First-principles data

MoN4Nb3 (Pmm2), uniaxial strain ∥ [010]: +1.5%; PET-OMat-S (machine-learned potential); E(ε) − E(0) 4.173 meV/atom; tension-positive uniaxial stress 8.321 GPa
ordered Sn0.5Ge0.5Se2 (P2_1/c), uniaxial strain ∥ [010]: +0.8%; GGA-PBEsol; E(ε) − E(0) 0.111 meV/atom; tension-positive uniaxial stress 0.138 GPa
ordered Cs0.5K0.5Br (P-3m1), +1.5% equibiaxial strain in (0001); GGA-PBEsol; E(ε) − E(0) 1.125 meV/atom; average in-plane stress (tensile positive) 0.321 GPa
ordered Sn0.125Si0.875 (Pm), +0.75% equibiaxial strain in (100); PET-OMat-S (machine-learned potential); E(ε) − E(0) 1.407 meV/atom; average in-plane stress (tensile positive) 1.353 GPa